DFT results

* orthorhombic CdHg2SeS2 [Cmc21]: HSE calculated min. direct gap 0.80 eV, calculated electronic band gap E_g with SOC included 0.76 eV
* ZrCo4Ga3 [P4/mmm]: r²SCAN bulk modulus K 160 GPa
* triclinic VS2I2 [P-1], (201) surface: r2SCAN+D4 E_surf 0.18 J/m²
* Li2HgSiO4 [I-42m]: r²SCAN shear modulus of elasticity 43 GPa, E-modulus 112 GPa